Within r²SCAN ΔSCF, Sc(Ti)-Sc(Ti) in tetragonal TiSrO3 (charge 0, atom: O with 2 Sc at 1.98 to 2.02 Å and 2 Sr at 2.47 to 2.56 Å, 2.0 Å from the defect) (remark: such values missed their lab check) is found to have an O 1s BE shift referenced to the same crystallographic site in the pristine host of -0.44 eV, an O 1s binding energy minus its site-averaged value in the defect-free lattice of -0.45 eV, an initial-state contribution to the O 1s core-level shift relative to the same site in the perfect crystal of -0.72 eV and a ΔE_B(O 1s) due to final-state effects (vs. the same site in the pristine host) of 0.28 eV.

Within r²SCAN ΔSCF, an O atom (of a hydroxyl; neighbours In at 2.14 Å (which has 6 O), In at 2.24 Å (6 O); H at 0.982 Å; 0.98 Å from the defect) at interstitial H (charge -1; as a hydroxyl; nearest metals In at 2.6 Å, In at 2.6 Å, In at 2.7 Å, In at 2.7 Å and In at 3.1 Å) in indium gallium oxide (amorphous, 3 In per 1 Ga) (remark: a learned potential made the glass; metals trap two of the electrons, and in HSE06 such forms are almost never as stable as charge +1; includes a lasting rearrangement of the glass; without the cell's charged background, about 0.2 eV higher per unit of positive charge) is found to have an O 1s XPS binding energy shift vs. the mean over O atoms in the defect-free film of 1.06 eV.

Within HSE06 ΔSCF, an O atom (bonded to 3 Al at 1.72 to 1.88 Å; 1.8 Å from the defect's centre; 3.2 Å into the amorphous Al2O3 from the interface) at an O vacancy (charge +2; 2.0 Å into the amorphous Al2O3 from the interface) in a stack of all-amorphous ZrO2-on-Al2O3 stack (remark: atoms' shifts narrowly missed their lab check; one small model of the interface; includes a wider rearrangement of the stack) is found to have an O 1s core-level shift (CLS) referenced to the same atom in the defect-free cell of 0.96 eV.

An O atom (neighbours Ga at 1.90 Å (which has 5 O), Ga at 1.90 Å (5 O), Ga at 1.95 Å (6 O)) in amorphous Ga2O3 (defect-free, quenched sample 8) was studied in HSE06 ΔSCF on r²SCAN geometries (remark: not checked against measurements; a learned potential made the glass), where its O 1s XPS binding energy shift vs. the mean over O atoms in the defect-free film equals -0.56 eV.

An O atom (bonded to 1 Ga at 1.84 Å and 3 Zn at 2.01 to 2.13 Å; 3.0 Å from the defect's centre; 4.0 Å into the amorphous InGaZn4O7 from the interface) at an O vacancy with added 2 F (charge 0; 1.3 Å into the amorphous InGaZn4O7 from the interface) in a stack of all-amorphous HfO2-on-InGaZn4O7 stack was studied in r²SCAN ΔSCF on HSE06 geometries (remark: atoms' shifts narrowly missed their lab check; one small model of the interface), where its O 1s core-level shift (CLS) referenced to the same atom in the defect-free cell equals -0.37 eV.

A Bi(La) center in hexagonal La2O3 in #164 (charge 0, atom: O with 1 Bi at 2.20 Å and 3 La at 2.41 Å, 2.2 Å from the defect) was studied in PBEsol ΔSCF on r²SCAN geometries (remark: such values missed their lab check), where its O 1s BE shift referenced to the same crystallographic site in the pristine host equals 0.29 eV and its O 1s binding energy minus its site-averaged value in the defect-free lattice equals 0.42 eV.

Within r²SCAN ΔSCF on HSE06 geometries, an O atom (bonded to 1 B at 1.33 Å and 1 Si at 1.66 Å with an angle of 145°; bonded to the added B; 0.3 Å into the Si from the interface) at a Si dangling bond (backed by two Si and one O) with B in place of the Si (charge 0; 1.1 Å into the Si from the interface) in a stack of HfO2 on Si(001) (remark: atoms' shifts narrowly missed their lab check; one small model of the interface) is found to have an O 1s core-level shift (CLS) referenced to the same atom in the defect-free cell of 0.46 eV.

Within HSE06 ΔSCF on r²SCAN geometries, an O atom (neighbours Ga at 1.90 Å (which has 4 O), Ga at 1.93 Å (4 O), Ga at 1.97 Å (4 O); 1.5 Å from the defect) at an O vacancy (charge +2; the missing O was bonded to 3 Ga; nearest metals Ga at 1.4 Å, Ga at 2.2 Å, Ga at 2.4 Å, Ga at 3.4 Å and Ga at 3.5 Å) in indium gallium oxide (amorphous, 1 In per 5 Ga) (remark: not checked against measurements; a learned potential made the glass; the structure isn't a minimum in HSE06; includes a lasting rearrangement of the glass; without the cell's charged background, about 0.2 eV higher per unit of positive charge) is found to have an O 1s XPS binding energy shift vs. the mean over O atoms in the defect-free film of 0.82 eV.